1. SiH2I2/CoSi(100) adsorption system (Co/Si-terminated, 3.4 CH2CHCH2/nm² preadsorbed), surface cell area 1.17 nm²: rev-vdW-DF2 (remark: this method missed its lab check on clean surfaces; the layer rearranges into a higher form than its reference, and a lower one may exist; it may split as it lands) adsorption energy (negative if bound) -1.50 eV
2. β-Si3N4(0001) with respective NH2 and NH surface densities of 6.0 and 6.0 nm⁻², reaction N-H* + Sn(iPr)(NMe2)3 → N-Sn(iPr)(NMe2)2* + HNMe2 (first ligand exchange), 1.50 nm² supercell: rev-vdW-DF2//r2SCAN+rVV10 (remark: r2SCAN+rVV10 missed its lab check on barriers; includes a rearrangement after desorption) overall barrier (largest rise from any state to a later one, desorption included) 1.08 eV
3. AlN(10-10) fully covered with Al–NH2 and N–H groups (one adsorbate per top-layer Al or N), band of the Hf-N stretch of NH2 bonded to Hf (mixed with the antisymmetric Al-N stretch of NH bonded to three Al; one mode per cell) at the reacting site before the step N-H* + N-Hf(NH2)3* → (N)2Hf(NH2)2* + NH3 (earlier: HfCl4 binds at N-H and loses Cl as HCl, then NH3 replaces the grafted group's Cl with NH2, releasing HCl (three times)), cell area 0.9 nm²: rev-vdW-DF2 (remark: not checked against measurements; less sure, as it couples to atoms that were held) infrared intensity (per cell, field normal to the surface) 4.3 km/mol
4. polar orthorhombic Hf0.5Zr0.5O2 (space group 29) with cation-site Sr at 6.25% and compensating O vacancies on 3.12% of the O sublattice, ε = +2% (biaxial), (111) film, Hf15Zr15Sr2O62 SQS supercell, uniform P reversal, oxygen moving across the cation planes via a Pbcm structure: LDA (remark: the same calculation in r2SCAN+rVV10 missed its lab check; real films switch at far lower fields) intrinsic coercive field from the path's steepest slope (forward) 21.3 MV/cm, intrinsic coercive field from the path's steepest slope (backward) 18.2 MV/cm
5. ZnInGaO4 (space group R3m, No. 160), Ir_Zn defect, orientationally averaged, ordered configuration, 1×10²⁰ cm⁻³ defects in the +3 charge state, without scattering by free carriers: r2SCAN + T-matrix and Boltzmann transport (remark: this method missed its lab check on dopants that give free carriers; the defect's scattering is probably a little low; the real, disordered material conducts heat much less well) lattice thermal conductivity at 300 K (with only the defect's force-constant change) 17.2 W/(m K)
6. BAs (F-43m) with 6.25% of the B atoms replaced by Mg (2.3×10²¹ cm⁻³), periodic dopants in the neutral charge state, lattice vectors of the r2SCAN-relaxed undoped host, spin-orbit effects omitted: LAK on r2SCAN geometries (remark: not checked against measurements; the Fermi level is uncertain) Fermi level below the valence band edge 0.458 eV, Fermi level below the conduction band edge 1.889 eV
7. bare cubic TaN(100), recoil ejection of N from the surface, θ = 25° from the outward normal, φ random over open azimuths, highest atom N with 5 N-Ta surface bonds, ER = 10.02 eV, 0.77 nm² cell, T = 0 K, one trajectory: r2SCAN molecular dynamics kinetic energy of the N along the normal (at 5.43 fs) 7.58 eV, kinetic energy of the N along the normal (at 10.38 fs) 6.18 eV, kinetic energy of the N along the normal (at 15.91 fs) 4.11 eV, kinetic energy of the N along the normal (at 23.6 fs) 2.17 eV, kinetic energy of the N along the normal (at 35.5 fs) 0.97 eV, kinetic energy of the N along the normal (at 50.67 fs) 0.47 eV
8. Ag interstitial in amorphous SiOCN with an H content of 11%, charge state q = +1, electron chemical potential at midgap, average over the cells' most stable sites: DD-PBE0 on r2SCAN geometries (remark: not checked against measurements; the glass is a bond-switching model) solution energy (against a free Ag atom) -0.82 eV